low-cristobalite SiO2(101) with 4.9 OCH3 per square nanometre, etch step (*O)3Si(OCH3) + HF(g) + H2O(g) → (*O)3SiF + CH3OH(g) + H2O(g) (HF replacing OCH3, with H2O as the proton's relay), 1.63 nm² slab model by RPBE//r2SCAN+rVV10 (remark: r2SCAN+rVV10 missed its lab check on barriers) → E(TS) − E(adsorbed reactants) 1.37 eV, transition-state energy relative to the separated reactants 0.81 eV, backward activation energy E_a,b (adsorbed products as reference) 0.06 eV, overall activation energy (maximum energy rise from any state to any later state, desorption included) 1.37 eV